Computed values

According to hybrid DFT (HSE06), CsAu2F3 (Immm) (on the lattice of CsAg2F3) (remark: without LO-TO splitting) has a top zone-centre optical mode of 286 cm⁻¹. At the r2SCANh level, orthorhombic KO2Cl (Cmcm) shows a calculated lowest direct band-gap energy E_dir of 4.372 eV. According to hybrid DFT (HSE06), tetragonal ZnIn2Ba3 (P4/mmm) has a V/N of 37.9 Å³ per atom. At the hybrid DFT (HSE06) level, BaCu (R-3m) shows a density of states N(E) averaged over approximately E_F ± 0.2 eV of 0.545 states/eV per atom.